Calculated properties

Formula; Symmetry; System; Method; Theoretical band gap [eV]
In2Ga2S3Se; P3m1; at 4.5 GPa; HSE06+D3; 1.73
Al6BAs7; R3m, No. 160; -; optB86b-vdW; 0.39
Hf4PdAg; Cmmm; -; HISS+SOC; 0.00
CaMgAsCl; R-3m; at 3 GPa; HLE16; 2.60